TiVAs (space group P4/nmm) / MACE-MPA-0 (machine-learned potential) / lowest zone-center optical phonon frequency (negative if imaginary): 106.3 1/cm
Ca2NiAgC (space group P4/mmm) / DFT-PBEsol / density of states within about 0.4 eV of the Fermi energy: 0.388 states/eV per atom / modulus of rigidity (Hill average): 40.52 GPa / Hill-averaged Young's modulus: 102.7 GPa / elastic stiffness c11: 137.5 GPa / elastic stiffness c12: 20.22 GPa / elastic stiffness c13: 25.03 GPa
PdNi2Al3(110) slab (space group P4/mmm), slab thickness = 6.2 Å / HSE03 / work function φ: 4.80 eV
HfZr3CN3 (space group Pm-3m), neutral N_{C}, 32 atoms per supercell, pure elements as reference / optPBE-vdW / E_f: -1.62 eV
MgPbSe2 (space group C2/m), (100) surface, 10.1 Å film / HSE12 / computed E_gap: 0.80 eV
ZrTiSi4(100) slab (space group Pmma), slab thickness = 3.6 Å / PBEsol+DMFT / maximum long-time d-shell magnetic moment in the paramagnetic phase: 0.212 μ_B / largest unscreened (instantaneous) d-shell local moment: 1.656 μ_B / quasiparticle mass enhancement 1/Z: 1.109
CaPd2Ag4 (space group I4/mmm), neutral Ag vacancy, 28-atom cell / DFT-r2SCAN / density of states within about 0.4 eV of the Fermi energy: 0.317 states/eV per atom
TaW3(010) slab (space group Immm), slab thickness = 4.5 Å / optB86b-vdW / work function φ: 4.76 eV
2H-copper aluminum oxide (space group P6_3/mmc), Au_{Al}, 1 in every 8 substituted / HLE17 (remark: doubtful) / total spin magnetic moment of the cell: 2.002 μ_B / maximum local spin moment: 0.716 μ_B
CaMgTl2Al (space group F222) / DFT-r2SCAN / unit cell dimension a: 6.341 Å / unit-cell parameter b: 6.348 Å / c lattice constant: 12.65 Å / density: 6.525 g cm⁻³ / average nearest-neighbor distance: 2.958 Å / average nearest-neighbor distance around Mg (CN = 8): 2.999 Å
Ti3VMo4Pd4 (space group I4mm) / DFT-HSE06 / density of states within about 0.4 eV of the Fermi energy: 0.441 states/eV per atom / VMoPd–TiMoPd mixing energy (P4/nmm endmembers as reference): -6.287 meV atom⁻¹
Hf3MoC2Si2 (space group P3m1) / DFT-r2SCAN / unit cell dimension a: 3.245 Å / c lattice constant: 12.89 Å
TaMo2CN2 (space group P-6m2), (11-20) surface, 4.3 Å film / DFT-PBEsol / surface energy per unit area: 3.30 J/m²
A15 Cr3Ge / TASK / density of states within about 0.4 eV of the Fermi energy: 0.701 states/eV per atom
ScGe (space group Pnma), (001) surface, 10.8 Å film / WC / work function φ: 3.31 eV
Ti2SiAsTe2, neutral V_{Te} in a sheet, 24 atoms per supercell / HISS / density of states within about 0.4 eV of the Fermi energy: 0.339 states/eV per atom